Computed values

According to PBE0@PBE, a sheet of WAsBr (P63mc) (1 layer) (remark: doubtful) has an E_vac − E_CBM of 4.42 eV.
At the DFT-LDA level, the (1 1 0) tetragonal Al2PtRh surface (P4/mmm) (6.6 Å film) shows a DOS within ~0.2 eV of EF of 0.309 states/eV per atom.